{"formula": "polar orthorhombic (Pca21) ZrO2 with Ba on 6.25% of the cation sites and compensating vacancies on 3.12% of the O sites", "case": "(001)-oriented film at -2% biaxial strain, single Zr30Ba2O62 special quasirandom structure, lowest unconstrained polarization-switching path found for 32 formula units", "xc": "r2SCAN+rVV10", "remark": "not checked against measurements; the path passes a structure below both polar states", "switching barrier [meV per formula unit]": 10.1}
{"formula": "MgO (magnesium monoxide)", "case": "B-vacancy pair (B_Mg–V_O), charge +2, spin 1/2, about Cs symmetry, nucleus: O with 6 Mg at 2.08 to 2.13 Å, 2.08 Å from the atom with the most spin, mean of 2 alike", "xc": "HSE06", "net p spin on the atom (in its PAW sphere) [electrons]": 0.015}